{"compound": "(001)-oriented In13Sr19 surface", "space_group": "P4/m, No. 83", "method": "DFT (r2SCAN)", "remark": "on the In side of (001), N next to Sr, H to In and Sr", "ΔE‡_diss from NH3(g) (r²SCAN) [eV]": 0.00, "r2SCAN activation energy for dissociation of adsorbed NH3 [eV]": 0.75, "ETS for NH3 dissociation in r2SCAN [eV]": 0, "dissociative chemisorption energy of NH3 with fragments on neighbouring sites at the r²SCAN level [eV]": -1.10}
{"compound": "Cs2PrTe2I", "space_group": "P-3m1", "method": "DFT (r2SCAN)", "remark": "4f moments left out", "magnetic moment [μ_B/atom]": 0.00}